| Crystal | Symmetry | Case | Functional | Remark | Result |
|---|---|---|---|---|---|
| orthorhombic germanium(II) sulfide | #62 | two-dimensional crystal, 2L | rSCAN | doubtful | directional harmonic mean hole mass ⟨1/mh*⟩⁻¹ 1.328 m₀ |
| Sn2Ge2SeS2Te | Pm | - | LDA | doubtful: the gap is so narrow that the bands may be inverted | directional harmonic mean hole mass ⟨1/mh*⟩⁻¹ 0.268 m₀ |
| Al4As2PSb | Pm | - | SCAN | - | directional harmonic mean hole mass ⟨1/mh*⟩⁻¹ 0.256 m₀ |
| Mg4Zn3O7 | #12 | - | GGA-PBEsol | - | directional harmonic mean hole mass ⟨1/mh*⟩⁻¹ 1.387 m₀ |
| Zn4Te2SeS | P-42m | - | GGA-PBEsol | - | directional harmonic mean hole mass ⟨1/mh*⟩⁻¹ 0.206 m₀; polycrystalline shear modulus in the Voigt-Reuss-Hill approximation 27.19 GPa; Hill-averaged Young's modulus 70.77 GPa; maximum zone-centre phonon frequency ω_max of the modelled cell 268.6 cm⁻¹; energy relative to the composition-weighted average of Zn4Se3S and Zn4Te3S in their P-43m forms 12.92 meV per atom; νH 0.301 |
| CdMg2ZnO4 | Amm2 | - | GGA-PBEsol | doubtful | directional harmonic mean hole mass ⟨1/mh*⟩⁻¹ 2.488 m₀ |
| In4TeSSe2 | #8 | two-dimensional crystal, 2L | PBE+D4 | - | directional harmonic mean hole mass ⟨1/mh*⟩⁻¹ 2.555 m₀ |
| BiSbSeTe2 | P2/m | sheet, 2 layers | optB88-vdW | - | directional harmonic mean hole mass ⟨1/mh*⟩⁻¹ 0.334 m₀ |
| CsTlSnCl6 | #216 | - | GGA-PBEsol | doubtful | directional harmonic mean hole mass ⟨1/mh*⟩⁻¹ 1.510 m₀ |
| 2H-molybdenum(IV) telluride | - | two-dimensional crystal, 3L | LDA | - | directional harmonic mean hole mass ⟨1/mh*⟩⁻¹ 2.158 m₀ |
| MgCd4HgSe3S3 | #8 | - | r²SCAN | - | directional harmonic mean hole mass ⟨1/mh*⟩⁻¹ 0.337 m₀; energy relative to the composition-weighted average of MgCd4HgSe6 and MgCd4HgS6 in their Cm forms 9.637 meV per atom |
| Sn4S6TeSe | #8 | - | r²SCAN | - | directional harmonic mean hole mass ⟨1/mh*⟩⁻¹ 0.782 m₀ |